TaCa₄SbN₆ in C2
functional: HSEsol+SOC
remark: doubtful
electron effective mass: 0.51 electron masses